Computed values

Q: What does r2SCAN on HSE06 geometries give for the ($\mathrm{B_{Si}}$–$\mathrm{S_{C}}$) defect complex in 4H-silicon carbide (4H polytype, charge 0, spin 1/2, on the hexagonal site of C and the hexagonal site of Si, about Cs symmetry, nucleus: Si with 4 C at 1.88 to 1.89 Å, 5.65 Å from the atom with the most spin) (remark: the cell is far too small for this state; sensitive to the k-mesh; rough, as it's sensitive to the k-mesh; the isotropic part lacks core polarization)?
A: The isotropic ²⁹Si hyperfine coupling a is -26.9 MHz and the axial ²⁹Si hyperfine coupling b (A∥ = a + 2b) is -0.81 MHz.

Task: estimate the PBEsol on HSE06 geometries result for substitutional Au complexed with the vanadium interstitial in diamond cubic silicon (space group Fd$\bar{3}$m, No. 227) (charge 0, spin 1, about C3v symmetry, nucleus: Si with 4 Si at 2.36 to 2.42 Å and 1 V at 2.74 Å, 2.74 Å from the atom with the most spin, mean of 3 alike) (remark: the isotropic part lacks core polarization).
Answer: isotropic ²⁹Si hyperfine coupling a 1.65 MHz and axial ²⁹Si hyperfine coupling b (A∥ = a + 2b) -4.20 MHz